Calculated properties

[GGA-PBEsol] Rb2K2AgAuSb2 (space group Pm): E_f = -0.4 eV/atom
[HSE06+BSE] C14H24Ge2 (space group C2/m): binding energy E_bind of the lowest momentum-direct exciton = 2.421 eV, index of refraction at 589 nm (excitons included) = 1.747
[GLLB-SC] ZnS (zinc monosulfide) (space group #186), uniaxial [11-20] strain of -1.2%: theoretical smallest direct gap = 3.622 eV [experiment: unstrained ZnS (zincblende, F-43m): band gap 3.7 eV (300 K)]
[PET-OMat-S (machine-learned potential)] Hf2CuCo3 (space group P63/mmc): mean atomic volume = 14 Å³/atom
[GGA-PBEsol] Zr2Mo2CrC5 (space group #160), uniaxial [0001] strain of +2%: density of states within about 0.2 eV of the Fermi energy = 0.358 states/eV per atom, electron spin polarization in an energy window around E_F = 14.23 %, maximum site-projected spin moment = 1.667 Bohr magnetons, elastic strain energy = 4.370 meV atom⁻¹, tension-positive uniaxial stress = 6.697 GPa
[RPA@r2SCAN] Ga2SeS (space group R3m), R3m order with 33% unlike pairs: energy relative to the ordered P2/m structure = 2.881 meV atom⁻¹
[GGA-PBEsol] ScInCr2O8 (space group P-3m1): mean atomic volume = 16 Å³/atom
[GGA-PBEsol] Ni2MnIn (space group #225): theoretical energy band gap = 0.0 eV